Calculated properties

ordered AlP0.6Sb0.4 (100) surface (space group I-4m2), slab thickness = 4.1 Å | DFT (PBEsol) | surface energy per unit area 0.6 J/m2
Ca2OsH6 (space group Fm-3m) | PW91 | average ε_∞ 4.589 | isotropically averaged refractive index n(λ → ∞) 2.142 | birefringence (n_e − n_o) 0.000
SnSi2 (010) surface (space group Imm2), hydrogen-terminated film, 6.2 Å thick | HSE06@PBE | computed minimum direct band gap 1.715 eV
ordered Ge0.5Si2.5N4 (space group R-3m), neutral v_N center (next to 4 Si), calculated in a cell of 28 atoms | DFT (LDA) (remark: doubtful) | net spin magnetisation per cell 0.254 μB | maximum site-projected spin moment 0.046 μB
Sr3CdGe4Si (space group Cm) | PET-MAD-S 1.6 (machine-learned potential) | cell volume per atom 25 A^3/atom
MoGe (10-10) surface (space group P6/mmm), slab thickness = 15.6 Å | DFT (PBE) | surface energy per unit area 1.7 J/m2
cubic WO3 | vdW-DF-C09 | computed largest spacing between adjacent energy levels near the Fermi level 0.434 eV | computed ε(lowest unoccupied) − ε(highest occupied) 0.434 eV; vs experiment: WO3 (γ, monoclinic I): band gap 2.6 eV (298 K)
ordered PbS0.2Se0.4Te0.4 (space group Cm), Sb_Te center (site 1 of 2), site fraction 1/6 | DFT (PBEsol) | energy of substitution 1.4 eV
Mg2ZnO3, (10-10)-oriented film, ~10 Å thick ({211} of the parent cubic lattice), outermost Mg replaced by Cu | DFT (PBEsol) | computed E_g 0.0 eV
orthorhombic CaZrO3 (space group Pnma), (100) surface, 5.8 Å film | DFT (PBE) | valence band maximum below the vacuum level 5.6 eV
CoNiSi (010) surface (space group Pnma), slab thickness = 7.3 Å | DFT (PBEsol) | computed E_g 0.0 eV
TiSb2 (101) surface (space group I4/mcm), slab thickness = 4.3 Å | DFT (r2SCAN) | average distance from each atom to its closest neighbor 2.773 Å | z_max − z_min of the slab's atomic positions 3.474 Å | shortest interatomic distance d_min 2.772 Å
ordered Ge0.125Si0.875 (space group P-42m), Sb_Ge center, 1-in-4 doping, with -2.25% equibiaxial strain parallel to (001) | SevenNet-0 (machine-learned potential) | energy of substitution 0.5 eV
CuNiSe2 (space group P3m1), neutral Se_Cu center (site 1 of 3), calculated in a cell of 36 atoms | DFT (PBEsol) | electronic DOS in a window of about ±0.4 eV centered on the Fermi energy 0.532 states/eV per atom
InI (space group Cmcm) | r2SCAN+rVV10+SOC | formation energy from the elements -0.7 eV per atom; vs experiment: formation enthalpy -116.3 kJ/mol (298 K)
Nb3B2 (space group P4/mbm) | DFT (LDA) | electronic DOS in a window of about ±0.4 eV centered on the Fermi energy 0.316 states/eV per atom